{"compound": "Ru_Mo point defect in suspended monolayer 2H-MoS2", "method": "rev-vdW-DF2", "remark": "a lower bound, as the guest's own compounds aren't counted; not checked against measurements", "zero-charge defect formation energy, molybdenum-rich growth conditions, bulk hcp Ru as reference phase [eV]": 2.93, "zero-charge defect formation energy, sulfur-rich growth conditions, bulk hcp Ru as reference phase [eV]": 0.26}
{"compound": "W vacancy in freestanding monolayer 2H-WSe2", "method": "rev-vdW-DF2", "remark": "not checked against measurements", "neutral defect formation energy referenced to bcc W [eV]": 5.16, "E^f(q = 0) at the W-rich limit [eV]": 5.16, "E^f(q = 0) at the Se-rich limit [eV]": 3.68}